- LaVO4 (P21/c): r2SCAN E_f -3.28 eV/atom
- Cu5AgBe4 (P4/m), spin-orbit: if heavy: anisotropic Eliashberg theory in r2SCAN Tc (anisotropic Eliashberg, r2SCAN, any SOC correction included) 0.2 K
- MgAl38SiSb40 (P-42m): a learned potential, Reuss's bound at 300 K, on a structure that the potential relaxed and DFT didn't KR (300 K, MLIP) 56.6 GPa
- W5MoO12 (P2_12_12_1): r2SCAN+U shear modulus G 135 GPa, Young's modulus 340 GPa
- Co3BeSi4 (R3): r2SCAN E_f -0.23 eV/atom
- Co3Sn4Ge3 (Im-3m): r2SCAN shear modulus G 41 GPa, Young's modulus 109 GPa
- CrV(BO3)2 (R-3), temperature: 300: Boltzmann equation in r2SCAN+U mean phonon Γ/ω at 300 K (r2SCAN+U BTE) 0.51 %, relative contribution of phonon coherences to the lattice thermal conductivity at 300 K (BTE, r2SCAN+U) 0.71 %
- (310) CaDyLuTa2WN6 surface (C222_1): r2SCAN surface energy γ 2.11 J/m²
- (201) lead diselenide surface (Pa-3): r2SCAN+rVV10 surface energy γ 0.35 J/m²
- (20-21) NiAs-type IrSb surface: r2SCAN E_vac − EF 4.65 eV
- Cr2NbN3 (P6_3/mmc): r2SCAN E_f -1.01 eV/atom
- (211) carbon tetrafluoride surface (I-43m): r2SCAN+rVV10 surface energy γ 0.07 J/m²
- LiCaGa2 (Cmcm): r2SCAN+rVV10 cell volume per atom 19.9 A^3/atom
- K2LiAgTeSe (P4/nmm): r2SCAN E_f -1.07 eV/atom
- CaMg5Ta2O2N6 (Pc): r2SCAN E_f -1.66 eV/atom
- SnAs2 (Pnma): r2SCAN calculated energy band gap 0.21 eV
- Pr2HfAs2F4 (P-3m1): a learned potential, on a structure that the potential relaxed and DFT didn't MLIP-relaxed volume (no DFT relaxation) 16.78 A^3/atom, formation energy from a machine-learning potential on its own relaxed structure without DFT relaxation -3.089 eV/atom, ML-potential decomposition energy (negative if stable, structure relaxed by the potential and not by DFT) 45 meV/atom
- ScGaO3 (Pbcn): r2SCAN calculated Eg^dir 4.40 eV
- ordered Mg0.8Hg0.2S (R3m): DD-r2SCANH with spin-orbit coupling calculated energy band gap 2.99 eV
- LiHf2ZrN4 (P4/mmm): r2SCAN, from the optical spectrum plasma frequency of the conduction electrons 5.26 eV
- lead antimonate (Ima2): PBEsol density ρ 8.24 g/cm^3, energy relative to the most stable decomposition products 3 meV/atom
- Cd2AsI (I-42d): r2SCAN E_f -0.40 eV/atom
- (0001) CaHf3B8 surface (P6/mmm): r2SCAN surface energy γ 1.78 J/m²
- LiCa7Lu2BiS4F16 (I4mm), (001) surface: r2SCAN+rVV10 surface energy γ 0.26 J/m²